{"formula": "NaHgSe", "sg": "C2/m", "xc": "hybrid DFT (HSE06)", "calculated energy band gap [eV]": 2.27}
{"formula": "Ag2Cu5", "sg": "I4/mmm", "case": "(1 0 1)-oriented surface, d_slab = 8.2 Å", "xc": "DFT (r2SCAN)", "calculated energy band gap [eV]": 0.00}
{"formula": "Zr4GaSi", "sg": "P4/mcc", "case": "(1 0 1)-oriented surface, d_slab = 6.2 Å", "xc": "DFT-PBEsol", "calculated energy band gap [eV]": 0.00}
{"formula": "HfZr2CN2", "sg": "I4/mmm", "case": "(110) surface, 11.4 Å film", "xc": "DFT-PBEsol", "calculated energy band gap [eV]": 0.00}
{"formula": "InAl3N2P2", "sg": "P3m1", "case": "(11-20)-oriented surface, d_slab = 8.8 Å", "xc": "HSEsol", "calculated energy band gap [eV]": 1.12}
{"formula": "Hf6PtSe2", "sg": "P-62m", "case": "(10-10) surface, 19.2 Å film", "xc": "hybrid DFT (HSE06)", "calculated energy band gap [eV]": 0.00}
{"formula": "YRhGa", "sg": "Pnma", "xc": "hybrid DFT (HSE06)", "calculated energy band gap [eV]": 0.00}
{"formula": "vanadium diselenide", "sg": "P63/mmc", "case": "nanosheet, thickness 1 layer", "xc": "rVV10", "calculated energy band gap [eV]": 0.00}
{"formula": "Mn2FeB2", "sg": "P4/mbm", "case": "(1 0 1)-oriented surface, d_slab = 6.4 Å", "xc": "hybrid DFT (HSE06)", "calculated energy band gap [eV]": 0.00}
{"formula": "Sc6RuTeSe", "sg": "P-6", "xc": "hybrid DFT (HSE06)", "calculated energy band gap [eV]": 0.00}
{"formula": "La6In2Sb", "case": "thin film exposing the (10-10) face, ca. 8 Å thick, in the ordered crystal's own setting, outermost In sites occupied by Ga", "xc": "vdW-DF3-opt2", "calculated energy band gap [eV]": 0.00}
{"formula": "EuZn2Sn2", "sg": "P4/nmm", "case": "(1 0 0)-oriented surface, d_slab = 9.1 Å", "xc": "DFT (r2SCAN)", "calculated energy band gap [eV]": 0.00}